Computed values

Formula	Space group	Case	Theory	Remark	Result	lab value
BaSrSnZrO6	Pmmm, No. 47	-	GGA-PBE	doubtful	direction-averaged hole mass mh (harmonic mean) 1.153 m_e	-
ordered In0.5Al0.5N	P3m1, No. 156	-	r²SCAN	-	direction-averaged hole mass mh (harmonic mean) 0.488 m_e	-
CuI	P3m1	-	PBE+D3(BJ)	-	direction-averaged hole mass mh (harmonic mean) 0.642 m_e	CuI (γ, F-43m): hole mass = 1.4 m_e
AlBN2	P-6m2, No. 187	-	DFT-LDA	doubtful	direction-averaged hole mass mh (harmonic mean) 1.805 m_e	-
zincblende zinc sulfide	-	(001) biaxial strain, ε∥ = +2.4%, ε⊥ = 0	GGA-PBE	-	direction-averaged hole mass mh (harmonic mean) 0.363 m_e; total energy per atom referenced to zero strain 10.56 meV/atom; direction-averaged in-plane stress σip (positive for tension) 3.297 GPa	unstrained ZnS (zincblende, F-43m): hole mass = 0.59 m_e (300 K)
Ca3SeTe2	P-6m2	-	DFT-LDA	-	direction-averaged hole mass mh (harmonic mean) 0.428 m_e	-
ordered Al0.5Ga1.5O3	R3, No. 146	(0001) biaxial strain, ε = +1.5%	GGA-PBE	-	direction-averaged hole mass mh (harmonic mean) 1.623 m_e; total energy per atom referenced to zero strain 5.817 meV/atom; direction-averaged in-plane stress σip (positive for tension) 6.554 GPa	-
AgLiTa2O6	Cmmm, No. 65	in the NaLiTa2O6 lattice	GGA-PBE	-	direction-averaged hole mass mh (harmonic mean) 0.878 m_e	-
Sc2In3AlN6	Amm2, No. 38	+1.5% strain applied along the [010] axis	GGA-PBEsol	doubtful	direction-averaged hole mass mh (harmonic mean) 0.830 m_e	-
PbSrZr2O6	Cmmm	-	MS2	-	direction-averaged hole mass mh (harmonic mean) 0.520 m_e	-
ordered W0.25Mo0.75O3	Pm, No. 6	-	DFT-LDA	-	direction-averaged hole mass mh (harmonic mean) 1.744 m_e	-
Ga2BAl3N6	P31m, No. 157	(0001) biaxial strain, ε = -1%	GGA-PBEsol	-	direction-averaged hole mass mh (harmonic mean) 0.609 m_e; total energy per atom referenced to zero strain 3.362 meV/atom; direction-averaged in-plane stress σip (positive for tension) -5.319 GPa	-